Simulation summary

compound & space group & system & method & avg. 1NN radial relaxation around the defect (+ outward, − inward) [angstrom] & largest displacement of a host atom [angstrom] \\
\hline
BaAg2Al2 & P4/nmm, tetragonal & neutral Al antisite on the Ag site (AlAg) (5-fold site), 30-atom cell & r2SCAN & -0.124 & 0.370 \\
Hf3Zr2S8Te2 & P-3m1, trigonal & neutral S antisite on the Te site (STe), 45-atom cell & r2SCAN+D3(BJ) & -0.077 & 0.079 \\
La2Pt3GaSi4 & P-4m2, tetragonal & neutral Si vacancy (VSi) (site 1 of 3), 30-atom cell & r2SCAN & 0.016 & 0.060 \\
Ta2NbNi3Al6 & Cm, monoclinic & neutral Ni vacancy (VNi) (next to 4 Al, 3 Ni and 4 Ta), 36-atom cell & r2SCAN & -0.010 & 0.125 \\
Ta2W2Se5Te3 & P1, triclinic & neutral W vacancy (VW) (next to 3 Se and 3 Te), 24-atom cell & r2SCAN+rVV10 & 0.043 & 0.324 \\
Rh3Pt5 & C2, monoclinic & neutral Rh antisite on the Pt site (RhPt) (next to 4 Pt and 8 Rh), 32-atom cell & r2SCAN & -0.020 & 0.025 \\
TaAu4 & C2/m, monoclinic & neutral Au antisite on the Ta site (AuTa), 30-atom cell & r2SCAN & 0.043 & 0.097 \\
AgAl7 & P4/mmm & neutral Ag-on-Al antisite (site 3 of 4), 32-atom cell & r2SCAN & 0.009 & 0.019 \\